1. InTe in #12, Pb incorporated on the In sublattice (site 2 of 3), substitution level 1/18: OFR2 calculated gap between the highest occupied and lowest unoccupied levels 0.000 eV
2. Sn2TaSSe5 in #156, Pb incorporated on the Sn sublattice (next to 6 Se), substitution level 1/8: r2SCAN+rVV10 energy of substitution 1.1 eV
3. Sn3IrCa in #107: DFT-r2SCAN volume per atom 25 Å^3/atom
4. PbMn4Sc4Si3 in #107: MACE-MPA-0 (machine-learned potential) Hill-averaged shear modulus G_H 46.88 GPa, Young's modulus E in the Hill approximation 118.8 GPa, largest normal-mode wavenumber at the simulation cell's Brillouin-zone center 316.7 cm-1, mixing energy relative to ScMnPb and ScMnSi in the P4/nmm structure 77.67 meV/atom, Poisson's ratio (Voigt–Reuss–Hill average) 0.267, polycrystalline longitudinal elastic wave velocity v_l 5.191 km s⁻¹
5. GaRu4Y5 in #123: mTASK density of states N(E) averaged over approximately E_F ± 0.4 eV 0.548 states/eV per atom
6. Zn3Mg5O8 in #10, Sb incorporated on the Mg sublattice (site 2 of 3), substitution level 1/10: DFT-r2SCAN cell length a 5.315 Å, b lattice parameter 3.000 Å, lattice constant c 10.13 Å, average bond length at the dopant site (6 nearest neighbors) 2.381 Å, ΔV_atom/V_atom 6.194 %
7. orthorhombic GaLaO3, C incorporated on the O sublattice (site 1 of 2), substitution level 1/24: DFT-r2SCAN net μ_spin per cell 2 μB
8. A15 Cr3Ge: DFT-r2SCAN density of states N(E) averaged over approximately E_F ± 0.4 eV 0.714 states/eV per atom
9. Na2LiIrCl6 in R3, neutral Cu interstitial, 40-atom cell, from the pure elements: DFT-r2SCAN formation energy 1.9 eV
10. Cs3AuGe4 in Pmmn, (001) surface, 12.2 Å film: vdW-DF3-opt1 electron affinity χ 2.5 eV
11. ZrSc2N3 in #71, (001) facet, 14.3 Å thin film: HSE12s (remark: doubtful: it includes the strain energy of another functional's geometry) specific surface energy 2.9 J/m²
12. IrB in P-6m2: DFT-PBEsol density of states N(E) averaged over approximately E_F ± 0.4 eV 0.345 states/eV per atom